Computed values

DFT (r2SCAN) run on SnZnCu (F-43m, no. 216) finished: minimum copper–tin bond distance d_min = 2.60 Å, minimum copper–zinc bond distance d_min = 2.60 Å
r2SCAN+rVV10 run on GaYTe3 (Ama2, no. 40) finished: minimum gallium–tellurium bond distance d_min = 2.58 Å, minimum yttrium–tellurium bond distance d_min = 3.02 Å